amorphous InGaZnO4, O atom (bonded to 1 Ga and 2 Zn; 3.19 Å from the defect) at an O vacancy holding one H (charge +1; as H on metal; the missing O was bonded to 1 In, 1 Ga and 1 Zn; nearest metals Ga at 2.0 Å, Zn at 2.0 Å, In at 2.5 Å, Zn at 3.2 Å and In at 3.4 Å); DFT (r2SCAN) (remark: not checked against measurements; a learned potential made the glass; without the cell's charged background, about 0.2 eV higher per unit of positive charge; with the core hole its sign may differ); initial-state O 1s binding-energy shift (relative to its element's mean in the defect-free film) -0.60 eV; initial-state O 1s binding-energy shift (relative to the same atom without the defect) -0.39 eV